Simulation summary

Mg3HfTi2Ir3Al3 [Imm2] / r2SCAN meta-GGA / theoretical density 8.999 g cm⁻³ / avg. NN distance r_NN 2.682 Å / a-axis lattice constant 4.437 Å / lattice constant b 13.30 Å / lattice constant c 6.284 Å / avg. distance from Ti to its 8 NNs 2.692 Å
InGaAlSb3 [C222_1] / r2SCAN meta-GGA / theoretical density 5.147 g cm⁻³ / avg. NN distance r_NN 2.691 Å / a-axis lattice constant 6.300 Å / lattice constant b 18.79 Å / lattice constant c 6.287 Å / avg. NN distance at the Sb site (4 neighbors) 2.723 Å